Calculated properties

triclinic Ca4Al2(CO3)(OH)12·5H2O (P1) by r²SCAN+rVV10 shifted to the HSE06 gap → n(0) 1.56, electronic dielectric constant 2.44, index of refraction at 589 nm 1.57, static electronic birefringence 0.021, birefringence value (Δn) at λ = 589 nm 0.023, Abbe number V_d 75
triclinic Ag2F6GaPd (P-1) by r²SCAN shifted to the HSE06 gap → n(0) 1.86, electronic dielectric constant 3.48, index of refraction at 589 nm 1.98, static electronic birefringence 0.243, birefringence value (Δn) at λ = 589 nm 0.371, direct absorption onset at α = 1 μm⁻¹ 2.52 eV
huntite-type Al3B4NdO12 by r²SCAN shifted to the HSE06 gap → n(0) 1.73, electronic dielectric constant 2.99, index of refraction at 589 nm 1.74, static electronic birefringence 0.058, birefringence value (Δn) at λ = 589 nm 0.060, Abbe number V_d 76 [measured: refractive index 1.72 (huntite, along c)]
orthorhombic BaF5OV (Pbcm) by r²SCAN shifted to the HSE06 gap → n(0) 1.66, electronic dielectric constant 2.75, index of refraction at 589 nm 1.68, static electronic birefringence 0.070, birefringence value (Δn) at λ = 589 nm 0.077, Abbe number V_d 39
orthorhombic AtCrS (Pmmn) by r²SCAN+rVV10 shifted to the HSE06 gap → n(0) 3.00, electronic dielectric constant 8.97, index of refraction at 589 nm 3.29, static electronic birefringence 0.249, birefringence value (Δn) at λ = 589 nm 1.212, direct absorption onset at α = 1 μm⁻¹ 1.17 eV
Cu3Mo2O8(OH)2 (P-1) by r²SCAN shifted to the HSE06 gap → n(0) 1.96, electronic dielectric constant 3.82, index of refraction at 589 nm 2.00, static electronic birefringence 0.080, birefringence value (Δn) at λ = 589 nm 0.088, Abbe number V_d 29 [measured: Cu3Mo2O8(OH)2 (lindgrenite, P21/c): refractive index 2.002 (at 589 nm)]
trigonal AgF6NiY (P-31c) by r²SCAN+U shifted to the HSE06 gap → n(0) 1.52, electronic dielectric constant 2.31, index of refraction at 589 nm 1.53, static electronic birefringence 0.032, birefringence value (Δn) at λ = 589 nm 0.033, Abbe number V_d 68
C11H18BNO5 (P21) by r²SCAN+rVV10 shifted to the HSE06 gap → n(0) 1.66, electronic dielectric constant 2.75, index of refraction at 589 nm 1.68, static electronic birefringence 0.168, birefringence value (Δn) at λ = 589 nm 0.186, Abbe number V_d 33